Computed values

Calculations on Si0.5Ge0.5(100)-2×1 with one H per dimer atom, post-adsorption of 3.3 HF/nm² (1.23 nm² cell) with r2SCAN+rVV10 (remark: a rebuilt layer, which a real surface needn't reach; from a provisional projection; one random arrangement of the alloy) yield a mean ICOHP of the intact back bonds to Ge, Si before the modification (surface Ge bonded to 1 H of the added atoms) of -5.30 eV and a mean ICOHP of the intact back bonds to Ge, Si after the modification (surface Ge bonded to 1 H of the added atoms) of -5.44 eV.